{"compound": "TiNiCu", "space_group": "Pnma", "method": "r2SCAN", "unscreened plasma energy of the conduction electrons [eV]": 3.78, "lowest bare plasma energy over all polarisations [eV]": 3.12, "lowest plasmon frequency [eV]": 13.92, "total solar absorptance of an opaque surface [%]": 47, "VLT (10 nm film) [%]": 17, "hyperbolic spectral bandwidth Δ(ħω) [eV]": 0.00}